Calculated properties

Q: What does HSE06 on r2SCAN+rVV10 geometries give for polar orthorhombic (Pca21) HfO2 with Te on 3.12% of the cation sites (stress-free, one quasi-random Hf31TeO64 cell, lowest unconstrained path found for polarization reversal in 32 formula units) (remark: not checked against measurements)?
A: The energy barrier for polarization reversal is 74.0 meV per formula unit.

Q: What does DFT-r2SCAN give for polar orthorhombic (Pca21) ZrO2 with Mg on 3.12% of the cation sites and compensating vacancies on 1.56% of the O sites ((111) film at +2% biaxial strain, one quasi-random Zr31MgO63 cell, uniform polarization reversal with oxygen crossing the cation planes, through Pbcm) (remark: not checked against measurements)?
A: The energy barrier for polarization reversal is 149.7 meV per formula unit, the reaction energy of polarization switching, E_final − E_initial, without dopant rearrangement is -2.2 meV per formula unit and the switched charge density along c divided by two (P_s) is 71.7 μC/cm2.

Task: estimate the DFT-r2SCAN result for polar orthorhombic HfO₂ (space group 29) with cation-site Gd at 12.5% and compensating O vacancies on 3.12% of the O sublattice (stress-free, one Hf₂₈Gd₄O₆₂ SQS, homogeneous ferroelectric reversal, oxygen shifting across the cation planes via the Pbcm phase) (remark: not checked against measurements).
Answer: energy barrier for polarization reversal 187.2 meV per formula unit, reaction energy of polarization switching, E_final − E_initial, without dopant rearrangement 26.9 meV per formula unit and switched charge density along c divided by two (P_s) 69.9 μC/cm2

Q: What does DFT-PBEsol give for polar orthorhombic (Pca21) HfO2 with Mg on 3.12% of the cation sites and compensating vacancies on 1.56% of the O sites ((111) film at +3% biaxial strain, one quasi-random Hf31MgO63 cell, lowest unconstrained path found for polarization reversal in 32 formula units) (remark: not checked against measurements)?
A: The energy barrier for polarization reversal is 16.3 meV per formula unit.

Task: estimate the DFT-PBEsol result for polar orthorhombic HfO₂ (space group 29) with cation-site Ca at 3.12% and compensating O vacancies on 1.56% of the O sublattice (biaxially strained (0%) (111) film, single Hf₃₁CaO₆₃ SQS, coherent polarization reversal by exchange of the polar and nonpolar spacer layers) (remark: not checked against measurements; another path to the same state is lower).
Answer: energy barrier for polarization reversal 84.2 meV per formula unit

Task: estimate the HSE06 on r2SCAN+rVV10 geometries result for polar orthorhombic (Pca21) ZrO2 with Sc on 6.25% of the cation sites and compensating vacancies on 1.56% of the O sites ((001) film at -1% biaxial strain, one quasi-random Zr30Sc2O63 cell, lowest unconstrained path found for polarization reversal in 32 formula units) (remark: not checked against measurements; the path passes a structure below both polar states).
Answer: energy barrier for polarization reversal 30.9 meV per formula unit

Task: estimate the HSE06 on r2SCAN+rVV10 geometries result for polar orthorhombic Hf₀.₅Zr₀.₅O₂ (space group 29) with cation-site Mg at 3.12% and compensating O vacancies on 1.56% of the O sublattice ((111) film, +1% biaxial strain, one Zr₁₆Hf₁₅MgO₆₃ SQS, lowest-barrier unconstrained switching path found, 32 f.u.) (remark: not checked against measurements; the saddle is unconfirmed).
Answer: energy barrier for polarization reversal 38.4 meV per formula unit

Q: What does HSE06 on r2SCAN+rVV10 geometries give for polar orthorhombic (Pca21) ZrO2 with Mo on 6.25% of the cation sites and compensating vacancies on 3.12% of the cation sites (stress-free, one quasi-random Zr29Mo2O64 cell, lowest unconstrained path found for polarization reversal in 32 formula units) (remark: not checked against measurements)?
A: The energy barrier for polarization reversal is 11.8 meV per formula unit.

Q: What does DFT (LDA) give for polar orthorhombic HfO₂ (space group 29) with cation-site Ba at 3.12% and compensating O vacancies on 1.56% of the O sublattice ((111) film, -1% biaxial strain, one Hf₃₁BaO₆₃ SQS, lowest-barrier unconstrained switching path found, 32 f.u.) (remark: not checked against measurements)?
A: The energy barrier for polarization reversal is 39.7 meV per formula unit.

Q: What does HSE06 on r2SCAN+rVV10 geometries give for wurtzite AlN with 8.33% Mg on the cation sublattice and 8.33% O on the anion sublattice (zero pressure, single Al₄₄Mg₄N₄₄O₄ SQS realization, uniform (no nucleation or domain walls) switching through the layered hexagonal structure) (remark: not checked against measurements)?
A: The energy barrier for polarization reversal is 184.6 meV per formula unit.

Q: What does r2SCAN+rVV10 give for magnesium- and niobium-codoped wurtzite GaN, with 8.33% and 4.17% of cation sites occupied, respectively (zero pressure, single Ga₄₂Mg₄Nb₂N₄₈ SQS realization, uniform (no nucleation or domain walls) switching through the layered hexagonal structure) (remark: not checked against measurements)?
A: The energy barrier for polarization reversal is 389.1 meV per formula unit, the reaction energy of polarization switching, E_final − E_initial, without dopant rearrangement is 3.6 meV per formula unit and the switched charge density along c divided by two (P_s) is 130.6 μC/cm2.

Q: What does DFT (LDA) give for polar orthorhombic HfO₂ (space group 29) with cation-site Al at 6.25% and compensating O vacancies on 1.56% of the O sublattice ((111) film, 0% biaxial strain, Hf₃₀Al₂O₆₃ SQS cell, homogeneous polarization switching via the tetragonal phase) (remark: not checked against measurements; the tetragonal structure is distorted)?
A: The energy barrier for polarization reversal is 56.6 meV per formula unit, the reaction energy of polarization switching, E_final − E_initial, without dopant rearrangement is 37.4 meV per formula unit and the switched charge density along c divided by two (P_s) is 48.3 μC/cm2.

Task: estimate the DFT (LDA) result for polar orthorhombic (Pca21) Hf0.5Zr0.5O2 with Co on 6.25% of the cation sites and compensating vacancies on 3.12% of the O sites (stress-free, one quasi-random Hf15Zr15Co2O62 cell, uniform polarization reversal through the tetragonal structure) (remark: not checked against measurements; the tetragonal structure is distorted).
Answer: energy barrier for polarization reversal 34.5 meV per formula unit and reaction energy of polarization switching, E_final − E_initial, without dopant rearrangement 6.1 meV per formula unit

Task: estimate the DFT-PBEsol result for wz-GaN with a cation-site In concentration of 25% (zero pressure, single Ga₃₆In₁₂N₄₈ SQS realization, uniform (no nucleation or domain walls) switching through the layered hexagonal structure) (remark: not checked against measurements).
Answer: energy barrier for polarization reversal 422.9 meV per formula unit, reaction energy of polarization switching, E_final − E_initial, without dopant rearrangement 0.6 meV per formula unit and switched charge density along c divided by two (P_s) 126.0 μC/cm2

Task: estimate the HSE06 on r2SCAN+rVV10 geometries result for polar orthorhombic Hf₀.₅Zr₀.₅O₂ (space group 29) with cation-site La at 6.25% and compensating O vacancies on 1.56% of the O sublattice ((111) film, +3% biaxial strain, one Hf₁₅Zr₁₅La₂O₆₃ SQS, lowest-barrier unconstrained switching path found, 32 f.u.) (remark: not checked against measurements).
Answer: energy barrier for polarization reversal 36.8 meV per formula unit

Task: estimate the DFT-PBEsol result for the wurtzite polymorph of ZnO ((0001) film, in-plane biaxial strain +3%, best (lowest) unconstrained path found for reversing P in 48 f.u.) (remark: not checked against measurements).
Answer: energy barrier for polarization reversal 47.1 meV per formula unit

Task: estimate the DFT (LDA) result for polar orthorhombic Hf₀.₅Zr₀.₅O₂ (space group 29) with cation-site Sc at 6.25% and compensating O vacancies on 1.56% of the O sublattice ((111) film, -1% biaxial strain, one Hf₁₅Zr₁₅Sc₂O₆₃ SQS, lowest-barrier unconstrained switching path found, 32 f.u.) (remark: not checked against measurements).
Answer: energy barrier for polarization reversal 33.6 meV per formula unit

Task: estimate the DFT-r2SCAN result for polar orthorhombic (Pca21) HfO₂ ((111) film at -2% in-plane biaxial strain, single-domain switching, polar and nonpolar (spacer) layers trading places) (remark: not checked against measurements).
Answer: energy barrier for polarization reversal 63.2 meV per formula unit and switched charge density along c divided by two (P_s) 56.1 μC/cm2

Task: estimate the DFT-PBEsol result for polar orthorhombic (Pca21) Hf0.5Zr0.5O2 with Gd on 6.25% of the cation sites and compensating vacancies on 1.56% of the O sites ((001) film at -3% biaxial strain, one quasi-random Hf15Zr15Gd2O63 cell, uniform polarization reversal through the tetragonal structure) (remark: not checked against measurements).
Answer: energy barrier for polarization reversal 45.8 meV per formula unit, reaction energy of polarization switching, E_final − E_initial, without dopant rearrangement 23.7 meV per formula unit and switched charge density along c divided by two (P_s) 56.9 μC/cm2

Q: What does r2SCAN+rVV10 give for Ce-alloyed polar Pca2₁ Hf₀.₂₅Zr₀.₇₅O₂ with Ce on 3.12% of cation sites (stress-free, one Zr₂₄Hf₇CeO₆₄ SQS, homogeneous ferroelectric reversal, oxygen shifting across the cation planes via the Pbcm phase) (remark: not checked against measurements)?
A: The energy barrier for polarization reversal is 136.1 meV per formula unit, the reaction energy of polarization switching, E_final − E_initial, without dopant rearrangement is -0.2 meV per formula unit and the switched charge density along c divided by two (P_s) is 67.3 μC/cm2.

Task: estimate the r2SCAN+rVV10 result for Hf₀.₂₅Zr₀.₇₅O₂ in the polar orthorhombic phase (space group Pca2_1, No. 29) with uncompensated V_O on 1.56% of O sites (stress-free, one SQS (Zr₂₄Hf₈O₆₃), homogeneous switching, polar layers become spacers and spacers become polar) (remark: not checked against measurements).
Answer: energy barrier for polarization reversal 50.9 meV per formula unit, reaction energy of polarization switching, E_final − E_initial, without dopant rearrangement 8.5 meV per formula unit and switched charge density along c divided by two (P_s) 54.4 μC/cm2

Task: estimate the DFT-r2SCAN result for orthorhombic Pca2_1 HfO₂ doped with Si on 6.25% of the cation sites, with uncompensated vacancies on 3.12% of the O sites (stress-free, one Hf₃₀Si₂O₆₂ SQS, homogeneous ferroelectric reversal, oxygen shifting across the cation planes via the Pbcm phase) (remark: not checked against measurements).
Answer: energy barrier for polarization reversal 202.6 meV per formula unit, reaction energy of polarization switching, E_final − E_initial, without dopant rearrangement 24.7 meV per formula unit and switched charge density along c divided by two (P_s) 79.3 μC/cm2

Q: What does DFT (LDA) give for polar orthorhombic HfO₂ (space group 29) with cation-site Sc at 6.25% and compensating O vacancies on 1.56% of the O sublattice ((001) film, -3% biaxial strain, one Hf₃₀Sc₂O₆₃ SQS, lowest-barrier unconstrained switching path found, 32 f.u.) (remark: not checked against measurements; the path passes a structure below both polar states)?
A: The energy barrier for polarization reversal is 27.6 meV per formula unit.

Task: estimate the r2SCAN+rVV10 result for HfO₂ in the polar orthorhombic phase (space group Pca2_1, No. 29) with uncompensated V_O on 4.69% of O sites (unclamped Hf₃₂O₆₁ supercell, homogeneous polarization inversion via centrosymmetric Pbcm, O shifting across the cation planes) (remark: not checked against measurements).
Answer: energy barrier for polarization reversal 131.8 meV per formula unit, reaction energy of polarization switching, E_final − E_initial, without dopant rearrangement 0.1 meV per formula unit and switched charge density along c divided by two (P_s) 66.2 μC/cm2

Task: estimate the DFT-PBEsol result for wurtzite Al0.83Sc0.17N with Y on 12.5% of the cation sites (stress-free, one quasi-random Al34Sc8Y6N48 cell, lowest unconstrained path found for polarization reversal in 48 formula units) (remark: not checked against measurements).
Answer: energy barrier for polarization reversal 42.2 meV per formula unit

Q: What does DFT-PBEsol give for polar orthorhombic (Pca21) HfO2 with Ce on 12.5% of the cation sites, with the dopants filling adjacent cation planes in turn, normal to the polar phase's b axis (stress-free, Hf28Ce4O64 cell, uniform polarization reversal with the polar and spacer layers swapping roles) (remark: not checked against measurements; another path to the same state is lower)?
A: The energy barrier for polarization reversal is 70.4 meV per formula unit.

Task: estimate the DFT-r2SCAN result for wz-Ga₀.₇₅Sc₀.₂₅N with a cation-site Lu concentration of 12.5% (zero stress, single Ga₃₀Sc₁₂Lu₆N₄₈ SQS, lowest-energy unconstrained switching path found, 48 f.u. reversed) (remark: not checked against measurements).
Answer: energy barrier for polarization reversal 71.0 meV per formula unit

Task: estimate the HSE06 on r2SCAN+rVV10 geometries result for Mg-doped wurtzite ZnO (50% of cations replaced), dopants in full columns along [0001] (no applied stress, Zn₂₄Mg₂₄O₄₈ supercell, polarity inversion in 48 f.u. via the lowest-energy unconstrained route found) (remark: not checked against measurements; its saddle is one of uniform reversal).
Answer: energy barrier for polarization reversal 52.0 meV per formula unit

Task: estimate the HSE06 on r2SCAN+rVV10 geometries result for magnesium- and silicon-codoped wurtzite GaN, with 25% and 25% of cation sites occupied, respectively (zero pressure, single Ga₂₄Mg₁₂Si₁₂N₄₈ SQS realization, uniform (no nucleation or domain walls) switching through the layered hexagonal structure) (remark: not checked against measurements).
Answer: energy barrier for polarization reversal 410.3 meV per formula unit

Q: What does DFT-PBEsol give for wurtzite AlN with Zn on 8.33% of the cation sites and Hf on 8.33% of the cation sites (stress-free, one quasi-random Al40Zn4Hf4N48 cell, uniform polarization reversal through the layered hexagonal structure) (remark: not checked against measurements)?
A: The energy barrier for polarization reversal is 154.7 meV per formula unit, the reaction energy of polarization switching, E_final − E_initial, without dopant rearrangement is 1.6 meV per formula unit and the switched charge density along c divided by two (P_s) is 124.4 μC/cm2.

Q: What does HSE06 on r2SCAN+rVV10 geometries give for zinc- and titanium-codoped wurtzite AlN, with 25% and 25% of cation sites occupied, respectively (zero pressure, single Al₂₄Zn₁₂Ti₁₂N₄₈ SQS realization, uniform (no nucleation or domain walls) switching through the layered hexagonal structure) (remark: not checked against measurements)?
A: The energy barrier for polarization reversal is 118.8 meV per formula unit.

Task: estimate the DFT (LDA) result for wz-AlN with a cation-site Lu concentration of 33.3% (zero stress, single Al₃₂Lu₁₆N₄₈ SQS, lowest-energy unconstrained switching path found, 48 f.u. reversed) (remark: not checked against measurements).
Answer: energy barrier for polarization reversal 53.6 meV per formula unit